chd* → cyclo[CH2CHCHCHCHCH]* + H* on Mo(110) with 5.3 Br nm⁻² preadsorbed, 1.12 nm² cell, chd: 1,3-cyclohexadiene
functional: harmonic transition-state theory on r2SCAN+rVV10//rev-vdW-DF2
remark: the same calculation in rev-vdW-DF2 missed its lab check on clean surfaces' barriers; the layer rearranges into a higher form than its reference, and a lower one may exist; any barrier to entering the layer is left out; may be too fast, as any rise to the separated fragments isn't counted
log10 of the reactive sticking probability at 300 °C, assuming no blocking by the layer: 0.0

surface reaction CH3CH(CH3)OH(ads) → CH3C(CH3)OH(ads) + H(ads) on Rh(111) precovered with 1.9 ethylcyclopentadienyl groups per nm², 1.57 nm² cell
functional: harmonic transition-state theory on optB88-vdW//rev-vdW-DF2
remark: the same calculation in rev-vdW-DF2 missed its lab check on clean surfaces' barriers; any barrier to entering the layer is left out; may be too fast, as any rise to the separated fragments isn't counted
log10 of the reactive sticking probability at 300 °C, assuming no blocking by the layer: -3.1

the reaction BH3* → BH2* + H* on Ru(0001) precovered with 11.8 O per nm², 1.02 nm² cell
functional: harmonic transition-state theory on optB88-vdW//rev-vdW-DF2
remark: the same calculation in rev-vdW-DF2 missed its lab check on clean surfaces' barriers; any barrier to entering the layer is left out
log10 of the reactive sticking probability at 300 °C, assuming no blocking by the layer: 0.0

dissociation of adsorbed H2O2 into 2 adsorbed OH on Ir(111) at a Cp precoverage of 1.9 nm⁻², 1.61 nm² cell
functional: harmonic transition-state theory on rev-vdW-DF2
remark: this method missed its lab check on clean surfaces' barriers; the layer has a lower arrangement that the search missed; any barrier to entering the layer is left out
log10 of the reactive sticking probability at 300 °C, assuming no blocking by the layer: 0.0